First-principles data

Crystal; Space group; Case; measured; Theory; Conduction-band effective mass [m_e]
Ag2TaNbO6; R3, #146; -; -; GGA-PBEsol; 0.60
orthorhombic tin monosulfide; Pnma, #62; -; electron mass = 0.45 m_e (orthorhombic, density-of-states); LDA; 0.18
Ba2TiPbO6; Amm2, #38; biaxially strained by +3% in the (001) plane; -; TPSS; 0.47
wurtzite AlSb; P63mc; -3% biaxial strain in the (0001) plane; unstrained AlSb (F-43m): electron mass = 0.3 m_e (approximate); GGA-PBE; 0.28